Simulation summary

InGaAlSb3 (Imm2), (100) surface, 11.1 Å film | PBE+D3 | electron affinity χ: 4.06 eV
AlScYN3 (P2/m) | MACE-MPA-0 (machine-learned potential) | volume: 11.6 A^3/atom
PbAu2Ca2 (P4/mbm) | LDA (remark: doubtful: it includes the strain energy of another functional's geometry) | E_f: -0.74 eV atom⁻¹
Ru3CoSi8 (Pm-3m) | LDA | volume: 14.0 A^3/atom